Computed values

NaNbO3 (sodium niobate) in P4mm; HSE06+BSE; median optical transition energy E_med: 6.077 eV